Ru(0001), with a quarter layer of O in hcp hollows (2×2), surface Ru atom (bonded to O and 9 Ru, and to 2 C and Cr of the adsorbate; 0.9 Å below the adsorbate-free surface's top heavy atom) beside reacted Cr(CO)6 (split into C5CrO5 (on Ru) and CO (on Ru)), coverage 0.99 per nm² by RPBE ΔSCF on r²SCAN+rVV10 geometries (remark: its lab check passed, but had no case like this; other products may be lower) => core-level Ru 3d5/2 binding energy (from the Fermi level, calibrated to one measured line) 280.17 eV, core-level Ru 3d5/2 binding-energy shift (relative to the substrate's own line) 0.18 eV
bare RuAl(110), surface Ru atom (bonded to H, 6 Al and 4 Ru; level with the adsorbate-free surface's top heavy atom; one of 2 alike) beside reacted AsH3 (split into AsH (on Al and Ru) and 2 × H (on Ru)), coverage 1.00 per nm² by RPBE ΔSCF on r²SCAN+rVV10 geometries (remark: its lab check passed, but had no case like this; its calibration, in a metal, may not carry over; other products may be lower) => core-level Ru 3d5/2 binding energy (from the Fermi level, calibrated to one measured line) 278.68 eV